First-principles data

* Ge₃TeI₂Br₂ [C2]: r2SCAN+rVV10 volumetric mass density 5.00 g/cm3, E_coh 2.88 eV/atom
* BaZn₂S₃ [Pmn2₁]: r2SCAN meta-GGA volumetric mass density 4.15 g/cm3, E_hull (compound itself excluded from the hull) 144 meV/atom, E_coh 3.62 eV/atom
* LiTi₂TaS₆ [P-3m1]: r2SCAN+rVV10 volumetric mass density 4.42 g/cm3, E_hull (compound itself excluded from the hull) 37 meV/atom, E_coh 5.30 eV/atom, Fermi-level density of states 0.49 per eV per atom
* ThNi₄Ge₁₂ [Im-3]: r2SCAN meta-GGA volumetric mass density 7.68 g/cm3, E_hull (compound itself excluded from the hull) 95 meV/atom, E_coh 4.37 eV/atom, Fermi-level density of states 0.47 per eV per atom
* SrLa₄Cd₂ [I4/mmm]: r2SCAN meta-GGA volumetric mass density 6.01 g/cm3, E_coh 3.01 eV/atom
* Ca(N3)2 [Fddd]: r2SCAN+rVV10 volumetric mass density 2.28 g/cm3, E_hull (compound itself excluded from the hull) 74 meV/atom, E_coh 4.69 eV/atom [experimental value: density = 2.2 g/cm³]
* lead(II) bromide [Fm-3m]: r2SCAN meta-GGA volumetric mass density 6.09 g/cm3, E_hull (compound itself excluded from the hull) 40 meV/atom, E_coh 2.86 eV/atom [experimental value: PbBr2 (Pnma): density = 6.66 g/cm³ (298 K), cohesive energy = 166.3 kcal/mol]
* ZrTiInN [P-3m1]: r2SCAN meta-GGA volumetric mass density 6.97 g/cm3, E_hull (compound itself excluded from the hull) 27 meV/atom, E_coh 5.58 eV/atom, Fermi-level density of states 0.43 per eV per atom
* RbDyO₂ [R-3m]: r2SCAN meta-GGA volumetric mass density 6.81 g/cm3, E_hull (compound itself excluded from the hull) -110 meV/atom
* CaNi₃Ga₂ [P6/mmm]: r2SCAN meta-GGA volumetric mass density 6.65 g/cm3, E_hull (compound itself excluded from the hull) -34 meV/atom, E_coh 4.08 eV/atom, Fermi-level density of states 0.28 per eV per atom
* La2Br [P-3m1]: r2SCAN+rVV10 volumetric mass density 5.40 g/cm3, E_coh 4.29 eV/atom, Fermi-level density of states 0.515 per eV per atom
* Li₉Cu₄Cl₇ [Cmmm]: optB86b-vdW volumetric mass density 2.85 g/cm3, E_hull (compound itself excluded from the hull) 82 meV/atom, Fermi-level density of states 0.12 per eV per atom
* CuS2 [R-3m]: r2SCAN meta-GGA volumetric mass density 4.11 g/cm3, E_hull (compound itself excluded from the hull) 42 meV/atom, E_coh 3.42 eV/atom, Fermi-level density of states 0.43 per eV per atom [experimental value: CuS2 (pyrite type, Pa-3): density = 4.24 g/cm³]
* clinopyroxene zinc metasilicate: r2SCAN meta-GGA volumetric mass density 4.24 g/cm3, E_hull (compound itself excluded from the hull) 28 meV/atom, E_coh 5.40 eV/atom [experimental value: ZnSiO3 (amorphous): density = 3.86 g/cm³ (glass)]
* NaPdAg6 [Fm-3m]: DFT (PBE) volumetric mass density 9.02 g/cm3, E_hull (compound itself excluded from the hull) 30 meV/atom, E_coh 2.53 eV/atom, Fermi-level density of states 0.25 per eV per atom
* K₃Al₂V₃O₁₂ [Ia-3d]: r2SCAN meta-GGA volumetric mass density 3.48 g/cm3, E_hull (compound itself excluded from the hull) 79 meV/atom, E_coh 5.54 eV/atom
* BaPdS2 [Cmcm]: r2SCAN+rVV10 volumetric mass density 5.05 g/cm3, E_hull (compound itself excluded from the hull) 15 meV/atom, E_coh 4.65 eV/atom
* ZnAl₃ [Pm-3m]: r2SCAN meta-GGA volumetric mass density 3.86 g/cm3, E_hull (compound itself excluded from the hull) 40 meV/atom, Fermi-level density of states 0.36 per eV per atom
* InGa₂AsP₂ [Cm]: r2SCAN+rVV10 volumetric mass density 4.80 g/cm3, E_hull (compound itself excluded from the hull) 33 meV/atom, E_coh 3.57 eV/atom
* Sr₂GaSn [Amm2]: r2SCAN meta-GGA volumetric mass density 4.57 g/cm3, E_hull (compound itself excluded from the hull) 32 meV/atom, E_coh 3.10 eV/atom, Fermi-level density of states 0.33 per eV per atom
* WOSCl [C2/m]: r2SCAN+rVV10 volumetric mass density 5.82 g/cm3, E_coh 5.36 eV/atom
* BaCdO₂ [Cmcm]: r2SCAN meta-GGA volumetric mass density 5.78 g/cm3, E_hull (compound itself excluded from the hull) 144 meV/atom, E_coh 4.11 eV/atom
* Ba3Sr3Hg2Si [P-62m]: r2SCAN meta-GGA volumetric mass density 5.13 g/cm3, E_coh 2.26 eV/atom
* RuHgZn2 [Fm-3m]: r2SCAN meta-GGA volumetric mass density 11.92 g/cm3, E_coh 2.25 eV/atom, Fermi-level density of states 0.335 per eV per atom